{"formula": "PaCo₂Be₂", "sg": "#139", "xc": "GGA-PBE", "volume per atom [Å3/atom]": 12.7}
{"formula": "Ca2CuZn2P3", "sg": "P63/mmc", "case": "gap: HSE06, wavelength: 589, thickness: 500", "xc": "r²SCAN with independent particles and HSE06's gap, at long wavelengths", "zero-frequency IPA refractive index n(0)": 3.09, "static birefringence Δn (IPA)": 0.097}
{"formula": "Li₅CuTl₂Pb", "sg": "#65", "xc": "r²SCAN", "heat of formation [eV atom⁻¹]": -0.18}
{"formula": "Hf₂Si₂PSe", "sg": "#129", "xc": "r²SCAN", "shear modulus [GPa]": 56, "Young's modulus of elasticity [GPa]": 130}
{"formula": "Ti₃Cu₂As₄", "sg": "#166", "xc": "r²SCAN", "density ρ [g cm⁻³]": 6.36, "cohesive energy [eV atom⁻¹]": 4.34, "total density of states (TDOS) at E_F [per eV per atom]": 0.455}
{"formula": "PaCo₂Ga₂", "sg": "#139", "xc": "r²SCAN", "net magnetic moment μ [Bohr magnetons per atom]": 0.00}
{"formula": "BaEu₂ZnO₅", "sg": "#71", "xc": "r²SCAN", "density ρ [g cm⁻³]": 7.48, "formation energy with respect to competing phases [meV/atom]": 35, "cohesive energy [eV atom⁻¹]": 5.17}
{"formula": "aluminum oxyfluoride", "sg": "#160", "xc": "r²SCAN", "calculated smallest direct gap [eV]": 6.20}